Computed values

Ga substituting for one Si atom at a depth of 2.6 Å in Si/Ti-terminated Ti5Si3(0001)
functional: BEEF-vdW on rescaled rev-vdW-DF2 geometries
remark: the same calculation in rev-vdW-DF2 missed its lab check on pure metals
substitution energy E_sub with GaH3 gas minus 3/2 H2 as the Ga reservoir and solid Si as the Si reservoir: -0.46 eV
energy of segregation from the corresponding site 5.1 Å deep to this site (negative if favorable): -0.04 eV

Nb-doped Ti(0001) (one substitutional dopant, site 2.2 Å below the surface)
functional: RPBE on rescaled rev-vdW-DF2 geometries
remark: the same calculation in rev-vdW-DF2 missed its lab check on pure metals; magnetic, but relaxed without spin
reaction energy ΔE for host + Nb(s) → Nb-substituted host + Ti(s): 0.31 eV

NiSi(010) slab with one Hf atom substituted at the Si site 1.6 Å below its Ni/Si-terminated surface, axes b < a < c
functional: BEEF-vdW on rescaled rev-vdW-DF2 geometries
remark: the same calculation in rev-vdW-DF2 missed its lab check on pure metals; metastable, as a structure with a displaced host atom lies lower
reaction energy ΔE for host + Hf(s) → Hf-substituted host + Si(s): 0.26 eV
energy of segregation from the corresponding site 5.0 Å deep to this site (negative if favorable): -0.52 eV

Zn substituting for one Si atom at a depth of 0.7 Å in Si/Ti-terminated TiSi(210), axes b < c < a
functional: r²SCAN+rVV10 on rescaled rev-vdW-DF2 geometries
remark: the same calculation in rev-vdW-DF2 missed its lab check on pure metals; run without spin, though it may be magnetic
reaction energy ΔE for host + Zn(s) → Zn-substituted host + Si(s): 1.50 eV
energy of segregation from the corresponding site 5.0 Å deep to this site (negative if favorable): 0.33 eV

Co/Si-terminated (110) face of CoSi2 with one niobium atom substituted at a top-layer cobalt site
functional: RPBE on rescaled rev-vdW-DF2 geometries
remark: the same calculation in rev-vdW-DF2 missed its lab check on pure metals
incorporation energy of Nb in place of Co with respect to crystalline Nb and ferromagnetic crystalline Co: 1.03 eV

Hf in place of one Ti atom 2.8 Å below the Si/Ti-terminated C54-TiSi2(131) surface, axes a < b < c
functional: r²SCAN+rVV10 on rescaled rev-vdW-DF2 geometries
remark: the same calculation in rev-vdW-DF2 missed its lab check on pure metals
reaction energy ΔE for host + Hf(s) → Hf-substituted host + Ti(s): 0.31 eV
energy of segregation from the corresponding site 4.6 Å deep to this site (negative if favorable): -0.04 eV

substitutional Sc on the Si site 2.3 Å below the Mo/Si-terminated (110) surface of tetragonal MoSi2
functional: r²SCAN+rVV10 on rescaled rev-vdW-DF2 geometries
remark: the same calculation in rev-vdW-DF2 missed its lab check on pure metals
reaction energy ΔE for host + Sc(s) → Sc-substituted host + Si(s): 1.17 eV
energy of segregation from the corresponding site 4.5 Å deep to this site (negative if favorable): -0.06 eV

one Nb atom filling a single Si vacancy 2.1 Å beneath the Sc-terminated (010) facet of ScSi, axes c < a < b, Nb relaxes off the site
functional: rev-vdW-DF2
remark: this method missed its lab check on pure metals; a host atom moved far off its site
reaction energy ΔE for host + Nb(s) → Nb-substituted host + Si(s): 3.01 eV
energy of segregation from the corresponding site 5.4 Å deep to this site (negative if favorable): -0.62 eV

NiAl(110) slab with one Pd atom substituted at the Ni site 0.2 Å below its Al/Ni-terminated surface
functional: rev-vdW-DF2
remark: this method missed its lab check on pure metals
incorporation energy of Pd in place of Ni with respect to crystalline Pd and ferromagnetic crystalline Ni: -0.70 eV
energy of segregation from the corresponding site 4.2 Å deep to this site (negative if favorable): -0.52 eV

Na on W's site in amorphous W39Si23N38, mean over sites
functional: RPBE on r²SCAN geometries
remark: not checked against measurements; a learned potential made the glass
E_f of the substitutional defect relative to bulk Na and bulk W: 0.78 eV

Nb-doped Pd(100) (one substitutional dopant, site 1.9 Å below the surface)
functional: BEEF-vdW on rescaled rev-vdW-DF2 geometries
remark: the same calculation in rev-vdW-DF2 missed its lab check on pure metals
reaction energy ΔE for host + Nb(s) → Nb-substituted host + Pd(s): -2.83 eV
energy of segregation from the corresponding site 3.9 Å deep to this site (negative if favorable): -0.16 eV

Sc in place of one Si atom in the top plane of the Si-terminated NiSi2(111) surface
functional: rev-vdW-DF2
remark: this method missed its lab check on pure metals
reaction energy ΔE for host + Sc(s) → Sc-substituted host + Si(s): -0.87 eV
energy of segregation from the corresponding site 4.6 Å deep to this site (negative if favorable): -0.22 eV

lanthanum in place of an tungsten atom in amorphous W64B20N16, mean over sites
functional: RPBE on r²SCAN geometries
remark: not checked against measurements; a learned potential made the glass
E_f of the substitutional defect relative to bulk La and bulk W: 1.56 eV

K on W's site in amorphous W2C, mean over sites
functional: RPBE on r²SCAN geometries
remark: not checked against measurements; a learned potential made the glass
E_f of the substitutional defect relative to bulk K and bulk W: 4.12 eV

platinum in place of an tantalum atom in amorphous Ta50C25N25, mean over sites
functional: PBEsol on r²SCAN geometries
remark: not checked against measurements; a learned potential made the glass
E_f of the substitutional defect relative to bulk Pt and bulk Ta: 1.77 eV

phosphorus in place of an ruthenium atom in amorphous Ru37Ta37N26, mean over sites
functional: r²SCAN
remark: not checked against measurements; a learned potential made the glass; only 2 sites gave a value
E_f of the substitutional defect relative to bulk P and bulk Ru: -0.84 eV

Pd-substituted Rh(111) (one host atom replaced in the top layer)
functional: rev-vdW-DF2
remark: this method missed its lab check on pure metals
reaction energy ΔE for host + Pd(s) → Pd-substituted host + Rh(s): -0.18 eV
energy of segregation from the corresponding site 4.3 Å deep to this site (negative if favorable): -0.48 eV

silver in place of an ruthenium atom in amorphous Ru46W28N26, mean over sites
functional: RPBE on r²SCAN geometries
remark: not checked against measurements; a learned potential made the glass; only 2 sites gave a value
E_f of the substitutional defect relative to bulk Ag and bulk Ru: 1.11 eV

MnP-type RhSi(011) slab with one Zr-for-Si substitution 2.6 Å from its Si-terminated surface, axes b < a < c
functional: BEEF-vdW on rescaled rev-vdW-DF2 geometries
remark: the same calculation in rev-vdW-DF2 missed its lab check on pure metals
reaction energy ΔE for host + Zr(s) → Zr-substituted host + Si(s): 0.40 eV

substitutional S replacing one Ti atom at a depth of 4.2 Å beneath the TiN(100) surface
functional: RPBE on rescaled rev-vdW-DF2 geometries
remark: the same calculation in rev-vdW-DF2 missed its lab check on pure metals
E_sub (S from H2S(g) − H2(g), Ti to Ti(s)): 7.69 eV

single Pt_N substitution in the top atomic plane of the N-terminated (10-11) surface of ε-TaN, Pt relaxes off the site
functional: r²SCAN+rVV10 on rescaled rev-vdW-DF2 geometries
remark: the same calculation in rev-vdW-DF2 missed its lab check on pure metals
defect formation energy of substitutional Pt at N site, referenced to elemental solid Pt and gaseous NH3 minus 3/2 H2: 1.23 eV
energy of segregation from the corresponding site 4.8 Å deep to this site (negative if favorable): -5.91 eV

Ir in place of one Ru atom in the top plane of the Ru(10-11) surface
functional: r²SCAN+rVV10 on rescaled rev-vdW-DF2 geometries
remark: the same calculation in rev-vdW-DF2 missed its lab check on pure metals
reaction energy ΔE for host + Ir(s) → Ir-substituted host + Ru(s): -0.43 eV
energy of segregation from the corresponding site 4.4 Å deep to this site (negative if favorable): -0.19 eV

zirconium in place of an titanium atom in amorphous TiB2, mean over sites
functional: r²SCAN
remark: not checked against measurements; a learned potential made the glass
E_f of the substitutional defect relative to bulk Zr and bulk Ti: 0.44 eV

K on Zr's site in amorphous Ru50Zr50, mean over sites
functional: r²SCAN
remark: not checked against measurements; a learned potential made the glass; only 1 site gave a value
E_f of the substitutional defect relative to bulk K and bulk Zr: 4.45 eV

Ir in place of one Mo atom 4.0 Å below the stepped Mo(321) surface
functional: rev-vdW-DF2
remark: this method missed its lab check on pure metals
reaction energy ΔE for host + Ir(s) → Ir-substituted host + Mo(s): 0.24 eV

beryllium in place of an zirconium atom in amorphous Zr41Si11N48, mean over sites
functional: RPBE on r²SCAN geometries
remark: not checked against measurements; a learned potential made the glass
E_f of the substitutional defect relative to bulk Be and bulk Zr: 1.84 eV

one Nb atom replacing one Al atom 2.3 Å under the Al-terminated (001) face of theta-phase CuAl2
functional: RPBE on rescaled rev-vdW-DF2 geometries
remark: the same calculation in rev-vdW-DF2 missed its lab check on pure metals
reaction energy ΔE for host + Nb(s) → Nb-substituted host + Al(s): 0.42 eV
energy of segregation from the corresponding site 4.7 Å deep to this site (negative if favorable): 0.21 eV

Si on W's site in amorphous W50Si20N30, mean over sites
functional: r²SCAN
remark: not checked against measurements; a learned potential made the glass
E_f of the substitutional defect relative to bulk Si and bulk W: 0.37 eV

yttrium in place of an tungsten atom in amorphous W36Si14N50, mean over sites
functional: PBEsol on r²SCAN geometries
remark: not checked against measurements; a learned potential made the glass
E_f of the substitutional defect relative to bulk Y and bulk W: -2.00 eV

beryllium in place of an titanium atom in amorphous TiB2, mean over sites
functional: PBEsol on r²SCAN geometries
remark: not checked against measurements; a learned potential made the glass
E_f of the substitutional defect relative to bulk Be and bulk Ti: 2.47 eV

Al/Ir-terminated (110) face of IrAl with one scandium atom substituted at a top-layer aluminum site
functional: RPBE on rescaled rev-vdW-DF2 geometries
remark: the same calculation in rev-vdW-DF2 missed its lab check on pure metals
reaction energy ΔE for host + Sc(s) → Sc-substituted host + Al(s): -0.49 eV
energy of segregation from the corresponding site 4.4 Å deep to this site (negative if favorable): -0.56 eV

P on Zr's site in amorphous Cu50Zr50, mean over sites
functional: PBEsol on r²SCAN geometries
remark: not checked against measurements; a learned potential made the glass; only 1 site gave a value
E_f of the substitutional defect relative to bulk P and bulk Zr: -0.69 eV